r2SCANh gives B₃PN₂ in Cmcm, orthorhombic (remark: doubtful: it includes the strain energy of another functional's geometry) a mixing enthalpy with respect to P63/mmc BN and P63/mmc BP of 289.1 meV atom⁻¹.